Calculated properties

compound, symmetry, system, theory, remark, result
Cs2ThI2Br4, I4/mmm, -, DSH, -, theoretical band gap 6.1 eV
VWO₄, I4₁md, -, r2SCAN+D3(BJ)-ATM, -, density of states within about 0.4 eV of the Fermi energy 0.352 states/eV per atom
Yb3Si5, P31m, "Ga substituting for Si (3-fold site), 1 in 15", hybrid DFT (HSE06), -, density of states within about 0.4 eV of the Fermi energy 0.398 states/eV per atom
YKO₂(112̄0), P6₃/mmc, t_film = 3.4 Å, TM, -, valence band maximum below the vacuum level 3.9 eV
TiMn₂Se₄(010), Cm, t_film = 5.2 Å, DFT (r2SCAN), -, valence band maximum below the vacuum level 5.5 eV
Ag₄Mg₂Ba, I4/mmm, -, DFT (r2SCAN), -, lattice parameter a 7.351 Å; unit-cell edge length c 5.802 Å
Mg5In2Ga, I4/mmm, -, DFT (PBEsol), -, cell volume per atom 21 Å³/atom
Ga4Se3S, P-6m2, "neutral Se vacancy (site 1 of 3), 48-atom cell, from the pure elements", HSE06+D3(BJ), doubtful: it includes the strain energy of another functional's geometry, formation energy 3.3 eV